PhEt adsorbed on α-cristobalite SiO2(101) with 4.9 single silanols per nm², coverage 0.61 per nm², intact
functional: RPBE-D3//r2SCAN+rVV10
remark: the same calculation in r2SCAN+rVV10 missed its lab check
adsorption energy, negative when adsorption is favourable: -0.65 eV

RhCl(PF₃)₂* → Rh(PF₃)₂* + Cl* on Rh(111) with 6.4 × 10¹⁴ Cl atoms/cm² present beforehand, 1.57 nm² cell
functional: harmonic transition-state theory on RPBE//rev-vdW-DF2
remark: any barrier to entering the layer is left out; may be too fast, as any rise to the separated fragments isn't counted
log10 of the reactive sticking coefficient at 300 °C, neglecting site blocking by the layer: -11.1

N on O's site in amorphous Ga-Zn oxide (Ga:Zn = 5:1), at an O site originally bonded to Ga at 1.81 Å, Ga at 1.87 Å, Ga at 1.96 Å
functional: HSE06 hybrid DFT
remark: a learned potential made the glass; not checked against measurements, and a related check on crystals missed; the RPA puts such levels lower in energy; one site in one model
(−/+) transition level below the conduction band: 1.64 eV

AlN (101̄0) face with all top aluminum sites singly occupied by OH and all top nitrogen sites singly occupied by hydrogen, Cl atom (in Cl3Hf; bonded to Hf; one of 3 alike) of the adsorbed product of the step O-H* + HfCl4 → O-HfCl3* + HCl, coverage 1.08 per nm²
functional: r2SCAN on r2SCAN+rVV10 geometries
remark: the surface is metastable, as it has a lower form; the product may have lower forms
initial-state Bader charge of Cl (no core hole): -0.66 e
atoms-in-molecules (AIM) charge on Cl with the core vacancy present and its charge counted: 0.08 e
change in adsorbate Bader electron population from the ground state to the core-hole state (overestimates electron transfer): 0.14
range (max − min) of Cl 2p3/2 shifts over like atoms in the initial-state approximation: 0.32 eV

OSG network (SiCOH) of composition Si₂₂C₂₂O₃₃H₆₆ with as many CH3 groups as silicon atoms, one HF molecule, at one cell's lowest site, centred 2.61 Å from the nearest atom of the undisturbed glass, closest contact H to O 1.70 Å
functional: r2SCAN on r2SCAN+rVV10 geometries
remark: not checked against measurements; the glass is a bond-switching model
insertion energy (from the gas phase, negative when bound): -0.46 eV

the gas-phase dissociative electron attachment e⁻ + Sn(OH)(acac) → Sn(acac) + OH⁻, acac: acetylacetonato
functional: ωB97M-V//ωB97X-D3(BJ)
remark: not checked against measurements
thermodynamic threshold energy at 0 K: 2.38 eV

Mo₂N (dimolybdenum nitride) (I4₁/amd, No. 141), N lattice sites left vacant at random, 3.1 per 100 lattice sites, or 9% of the N sites
functional: r2SCAN on PBEsol geometries
remark: the perfect host distorts too; even the perfect host changes shape in PBEsol, so it may not keep this structure
estimated relative weight of Mo states in the Fermi-level PDOS: 96 %
estimated relative weight of N states in the Fermi-level PDOS: 4 %

the gas-phase reaction AlMe3(CO) → AlMe3 + CO
functional: a collision-limit estimate on ωB97M-V//PBE0-D3(BJ)
remark: not checked against measurements; at the collision or kT/h limit
upper bound on log10(k∞/s⁻¹) at 200 °C: 13.0

gas-phase dissociative electron attachment e⁻ + Hf(MeCp)2Me(OMe) → Hf(MeCp)Me(OMe) + MeCp⁻
functional: B2GP-PLYP-D3(BJ)//ωB97X-D3(BJ)
remark: not checked against measurements
thermodynamic threshold energy at 0 K: 2.62 eV

SiFCH₃* dissociation to SiCH₃* + F* over the hexagonal MoSi₂(101̄1) surface with Si termination
functional: rev-vdW-DF2
remark: this method missed its lab check
energy barrier for the surface reaction from the adsorbed initial state: 0.36 eV

Mo on Ta's site in amorphous Ru37Ta37N26, mean over sites
functional: PBEsol on r2SCAN geometries
remark: not checked against measurements; a learned potential made the glass; only 2 sites gave a value
substitution energy relative to bulk Mo and bulk Ta: 1.08 eV

Zn₁₆Nb (Cmcm, No. 63)
functional: rev-vdW-DF2
remark: not checked against measurements
enthalpy of formation: 0.0 eV atom⁻¹

low-density amorphous InGaZnO₄ (5.53 g/cm³), O atom (bonded to 1 In, 1 Ga and 2 Zn; 2.73 Å from the defect) at interstitial H (charge -1; as H on metal; nearest metals In at 2.0 Å, In at 2.0 Å, Zn at 2.4 Å, Zn at 2.9 Å and In at 3.1 Å)
functional: r2SCAN meta-GGA
remark: not checked against measurements; a learned potential made the glass; usually not the lowest form at this charge; without the cell's charged background, about 0.2 eV higher per unit of positive charge; with the core hole its sign may differ
O 1s XPS binding energy shift (initial-state approximation) referenced to the mean of all O sites in the defect-free film: 0.02 eV
O 1s BE shift (initial state only, same atom, defective minus pristine): -0.06 eV

Cu (111), bare, tricarbonyl(trimethylenemethane)ruthenium adsorbed on a full inhibitor layer of trichloro(propyl)silane (bound by Si(nPr)Cl3 → SiC3H7Cl2* + Cl*; 2.0 per nm²), 1.48 nm² cell
functional: transition-state theory on optB88-vdW//r2SCAN+rVV10
remark: not checked against measurements; with estimated vibrations
log10 of the molecular desorption rate constant in s⁻¹ at 150 °C: 10.7
log10 of the molecular desorption rate constant in s⁻¹ at 250 °C: 12.1
log10 of the molecular desorption rate constant in s⁻¹ at 350 °C: 12.9

Ru (0001), bare, reaction [C6H17N2Si]* + HfI4 → I* + [C6H17N2Si]HfI3* at a full inhibitor layer of bis(dimethylamino)dimethylsilane (bound by SiMe2(NMe2)2 → SiC6H17N2* + ½ H2; 1.9 per nm²), 1.57 nm² cell, gas at 10 Pa
functional: transition-state theory on r2SCAN+rVV10
remark: not checked against measurements; a higher saddle may lie on the way; an unconfirmed saddle; the product can fall back, so it assumes a further step that takes 1 s; with estimated vibrations
log₁₀ of the net reaction rate per surface site (s⁻¹) at 150 °C, side reactions ignored: -2.8
log₁₀ of the net reaction rate per surface site (s⁻¹) at 250 °C, side reactions ignored: -2.8
log₁₀ of the net reaction rate per surface site (s⁻¹) at 350 °C, side reactions ignored: -4.4

InAl7N8 (Cm), Co on In's site, an ordered alloy
functional: DD-RSH-CAM
remark: less sure for a partly filled d or f shell; this method missed its lab check
(0/+) donor level above the valence band: 0.46 eV
(0/+) donor level below the conduction band: 4.77 eV
(−/0) acceptor level above the valence band: 2.46 eV
(−/0) acceptor level below the conduction band: 2.76 eV

monoclinic zirconium(IV) oxide, H interstitial defect complexed with a F atom occupying an O lattice site, charge 0, on the O site with 3 Zr at 2.05 to 2.16 Å
functional: r2SCAN meta-GGA
remark: such values missed their lab check
initial-state shift in O 1s core-electron binding energy (ΔCEBE) from its perfect-crystal value, for a single atom 2.4 Å from the defect center: 0.20 eV
initial-state shift in O 1s core-electron binding energy (ΔCEBE) from its perfect-crystal value, for a single atom 2.5 Å from the defect center: 0.09 eV
initial-state shift in O 1s core-electron binding energy (ΔCEBE) from its perfect-crystal value, for a single atom 2.7 Å from the defect center: 0.11 eV
initial-state shift in O 1s core-electron binding energy (ΔCEBE) from its perfect-crystal value, for a single atom 2.8 Å from the defect center: 0.02 eV
initial-state O 1s ΔBE referenced to the defect-free host (1 atom, distance to defect center 2.9 Å, algebraic minimum over 2 nonequivalent sites at that distance): -0.21 eV
initial-state ΔEB(O 1s) w.r.t. perfect crystal (one atom at r = 2.9 Å from defect center, higher-valued of 2 site types at this r): -0.05 eV

a Ge dangling bond (backed by three Ge) with added H near the interface of HfO2 on Ge(001), 0.6 Å into the Ge from interface 2, the lower (001) face of Ge against HfO2
functional: HISS
remark: one site in one model; a lower structure may be missing; not checked against measurements
E_bind of H (isolated-atom reference, positive = stable against loss of the atom), same charge 0 with and without the atom: 3.20 eV
H detachment energy to a free atom (electron chemical potential at the Ge valence band top, positive if bound): 3.20 eV
BE relative to gas-phase atomic H (EF = (EC + EV)/2 of Ge, positive = favorable binding): 2.98 eV
dissociation energy to release a free H atom with the Fermi level at the CBM of Ge (positive if bound): 2.52 eV

single Fe atom adsorbed on a free-standing 1H-MoS₂ monolayer containing one substitutional Nb at one Mo site
functional: r2SCAN+rVV10
remark: this method missed its lab check
−ΔE_ads at the most stable site, relative to the free atom: 3.47 eV
energy relative to bulk Fe at its deepest site: 1.42 eV
energy of the lowest-energy site referenced to the adatom on the pristine sheet: -1.39 eV

InP (indium monophosphide), H atom occupying a P lattice site, neutral, H relaxed off the site, like an interstitial beside a vacancy
functional: r2SCAN meta-GGA
H–In distance for the 2 nearest In atoms among the neighbors of H and of its initial site: 2.01 angstrom
H–In stretching force constant for the 2 nearest In atoms among the neighbors of H and of its initial site: 1.2 eV/Å²
H–In distance (3rd to 4th nearest In among the neighbors of H and of its initial site): 3.30 angstrom
H–In bond-stretching force constant (3rd to 4th closest In atoms among the neighbours of H and of its original site): 0.1 eV/Å²

Sc-doped polar orthorhombic (Pca2_1) HfO₂ with Sc on 6.25% of cation sites, compensating vacancies on 1.56% and uncompensated vacancies on 1.56% of the O sites, stress-free, one quasi-random Hf30Sc2O62 cell
functional: HSE06 hybrid DFT
remark: not checked against measurements
a: 5.234 angstrom
lattice constant b: 5.030 angstrom
c-axis length: 5.066 angstrom

rhombohedral YOF (R-3m), Mo on Y's site, with the pure elements as reservoirs
functional: rev-vdW-DF2 with HSE06 band edges
remark: not checked against measurements
formation energy for EF in the middle of the band gap: 6.79 eV
ground-state defect charge for EF − EV = Eg/2: 1 e

amorphous-phase AlOF, reaction Al* + 3 F* + 3 HCOOH(g) → Al vacancy + Al(HCOO)3(g) + 3 HF(g) at a top Al atom (originally bonded to 4 F and 2 O), in a rebuilt form of the surface, 1.39 nm² cell
functional: ωB97M-V//r2SCAN+rVV10
remark: r2SCAN+rVV10 missed its lab check on which materials etch; one site of one small amorphous model
ΔE_rxn per atom removed (overall reaction): 5.21 eV

gas-phase SnF₂(OH)₂ fragmenting into SnF(OH)₂ and atomic fluorine
functional: B2GP-PLYP-D3(BJ)//ωB97X-D3(BJ)
remark: not checked against measurements
bond dissociation energy D_0: 4.67 eV